r²SCAN+rVV10 predicts that a surface F atom (bonded to 3 Zn; 1.9 Å below the surface's top heavy atom; one of 4 alike) of fluorinated wurtzite ZnO(10-10), with 11.9 F per nm² (remark: the surface is metastable, as it has a lower form) has a min. F-Zn bond distance of 1.98 angstrom and a maximum F–Zn bond length of 2.08 angstrom.